DFT results

Compound & Space group & Case & Method & Remark & Result \\
\hline
NaNb3O8 & Ibam & Ti substituting for Nb (8-fold site), 1 in 6 & LAK & - & net spin moment of the cell 0.989 μB; largest spin moment on one atom 0.100 μB \\
scheelite-type calcium molybdate & I4$_1$/a & Lu replacing Ca, 12.5% Lu doping & r2SCAN & - & net spin moment of the cell 1 μB; largest spin moment on one atom 0.228 μB \\
Mo$_3$S$_3$Se$_2$Te & P3m1 & neutral interstitial Te, calculated in a cell of 36 atoms & r2SCAN & doubtful & net spin moment of the cell 0.115 μB; largest spin moment on one atom 0.035 μB \\
B$_2$PSb & R3m & neutral interstitial F atom, calculated in a cell of 32 atoms & r2SCANh & doubtful & net spin moment of the cell 0.500 μB; largest spin moment on one atom 0.067 μB \\
fergusonite lutetium niobate & C2/c & Ru replacing Nb, 12.5% Ru doping & PBEsol & - & net spin moment of the cell 1 μB; largest spin moment on one atom 0.502 μB \\
Mo$_2$Zn$_3$O$_9$ & P2$_1$/m & W replacing Zn (site 2 of 3), 1 out of 6 & r2SCAN & - & net spin moment of the cell 1.999 μB \\
RbK3Au2Sb2 & Pm & neutral Rb vacancy, 32-atom cell & r2SCAN & doubtful & net spin moment of the cell 0.498 μB; largest spin moment on one atom 0.038 μB \\
AlGa$_6$As$_4$Sb$_3$ & Cm & neutral vacant Sb site (site 3 of 3), calculated in a cell of 42 atoms & HSE06 & doubtful & net spin moment of the cell 1 μB \\
wurtzite-stannite MnCu$_2$GeS$_4$ & - & neutral interstitial H atom, calculated in a cell of 32 atoms & MS1 & - & net spin moment of the cell 19 μB; largest spin moment on one atom 4.356 μB \\
GaAl3N3P & Cm & neutral Ga vacancy (next to 4 N), 32-atom cell & r2SCAN+D4 & doubtful: the moment doesn't fit the electron count, so bands are partly filled on this k-mesh & net spin moment of the cell 2 μB; largest spin moment on one atom 0.507 μB \\
MgLiKO$_2$ & C2/m & neutral vacant Mg site, calculated in a cell of 30 atoms & DD-RSH-CAM & - & net spin moment of the cell 2 μB; largest spin moment on one atom 0.769 μB \\
ordered Rb$_{1.5}$K$_{0.5}$ZnGe & Pm & Ba replacing Rb (site 3 of 3), 1 out of 12 & PBEsol & doubtful & net spin moment of the cell 0.250 μB; largest spin moment on one atom 0.019 μB \\
CdSe & Fm-3m & Cr substituting for Cd, 1 in 27 & HSE06 & - & net spin moment of the cell 4 μB; largest spin moment on one atom 3.275 μB \\
ordered WS$_{0.5}$SeTe$_{0.5}$ & P3m1 & neutral vacant W site (next to 3 Se and 3 Te), calculated in a cell of 24 atoms & mBEEF & doubtful: the moment doesn't fit the electron count, so bands are partly filled on this k-mesh & net spin moment of the cell 0.751 μB; largest spin moment on one atom 0.123 μB \\
hexagonal chromium disilicide & - & Cd replacing Si, 1 out of 18 & OFR2 & - & net spin moment of the cell 1.918 μB; largest spin moment on one atom 0.647 μB \\
SnTiBa$_2$O$_6$ & Fm-3m & neutral vacant Ti site, calculated in a cell of 40 atoms & HLE16 & - & net spin moment of the cell 4.002 μB; largest spin moment on one atom 0.395 μB \\
GaKSe$_2$ & C2/c & As replacing Se, 1 out of 16 & LDA & - & net spin moment of the cell 1 μB; largest spin moment on one atom 0.266 μB \\
tungsten trioxide & P-42$_1$m & Al replacing W, 1 out of 8 & PBEsol & - & net spin moment of the cell 2.997 μB; largest spin moment on one atom 0.886 μB \\
NaRbS & P4/nmm & Pb replacing Na, 1 out of 8 & WC & - & net spin moment of the cell 0.925 μB; largest spin moment on one atom 0.350 μB \\
Al6C3N2 & R-3m & Si substituting for Al (next to 1 C and 3 N), 1 in 24 & PBEsol & doubtful & net spin moment of the cell 0.125 μB; largest spin moment on one atom 0.003 μB \\
ScBiO3 & R-3 & neutral Bi vacancy, 30-atom cell & LAK & doubtful & net spin moment of the cell 1 μB \\
Al7P4As3 & C2 & Sn substituting for P (site 2 of 2), 1 in 8 & LMBJ & - & net spin moment of the cell 1 μB; largest spin moment on one atom 0.261 μB \\
NiScLaS$_3$ & P2$_1$/m & P replacing S (4-fold site), 1 out of 12 & r2SCAN & doubtful: the moment doesn't fit the electron count, so bands are partly filled on this k-mesh & net spin moment of the cell 0.681 μB; largest spin moment on one atom 0.202 μB \\
Cu$_2$RuTi$_3$ & P4/mmm & neutral vacant Ti site (next to 4 Cu and 4 Ru), calculated in a cell of 24 atoms & r2SCAN & doubtful & net spin moment of the cell 5.745 μB \\
CdSiP2 & I-42d & Mn substituting for Cd, 1 in 10 & PBEsol+SOC & - & net spin moment of the cell 5 μB; largest spin moment on one atom 4.080 μB; largest orbital moment on one atom, in size 0.006 μB \\
ordered Sc$_{0.5}$Ga$_{0.25}$Al$_{0.25}$N & Pm & neutral vacant N site (next to 1 Al, 2 Ga and 1 Sc), calculated in a cell of 32 atoms & PBEsol & doubtful: the moment doesn't fit the electron count, so bands are partly filled on this k-mesh & net spin moment of the cell 0.556 μB; largest spin moment on one atom 0.047 μB \\
MgZn7SSe7 & Cm & Cu substituting for Zn (site 5 of 5), 14.3% Cu & PBEsol & doubtful & net spin moment of the cell 0.350 μB; largest spin moment on one atom 0.102 μB \\
SnTa$_2$O$_6$ & C2/c & Fe replacing Ta, 1 out of 8 & optB88-vdW+U & - & net spin moment of the cell 3 μB; largest spin moment on one atom 2.695 μB \\
BiSb2GaSe6 & - & Cd substituting for Ga in a sheet, 1 in 4 & HISS & doubtful & net spin moment of the cell 1 μB \\
Ga$_2$CoIr & P4/mmm & Cu replacing Co, 1 out of 8 & PBEsol & doubtful & net spin moment of the cell 0.000 μB \\
ordered In$_{0.5}$Ga$_{0.25}$Al$_{0.25}$N & Amm2 & neutral vacant In site, calculated in a cell of 32 atoms & r2SCAN+D3(BJ)-ATM & - & net spin moment of the cell 3 μB; largest spin moment on one atom 0.651 μB \\
Cd3ZnS4 & R3m & neutral Zn interstitial, 32-atom cell & r2SCAN+rVV10 & - & net spin moment of the cell 0.000 μB; largest spin moment on one atom 0.000 μB \\